Computed values

Compound; Symmetry; Theory; εs
YSF; P63mc, hexagonal; r2SCAN; 11.3